Simulation summary

With GW (G0W0 from HSE06), we obtain for ReCd4Na5O10 (C2/m, No. 12) (start: HSE06) a calculated electronic band gap of 3.00 eV.